DFT results

Formula, Space group, Method, Magnetization M [μ_B/atom]
MgSb2O6, C2/m, r2SCAN meta-GGA, 0.00
Hf4CN3, R-3m, r2SCAN meta-GGA, 0.00
K2AsS3, C2/m, r2SCAN meta-GGA, 0.00
Bi2BaO6, P-31m, r2SCAN+rVV10, 0.00
Co3Fe2Mn, P4/mmm, revTPSS, 2.29
Fe2Mo Laves phase, -, r2SCAN meta-GGA, 1.79
TaMnCa2O6, P21/m, r2SCAN+U, 0.00
NiLaN, P42/mmc, r2SCAN meta-GGA, 0.00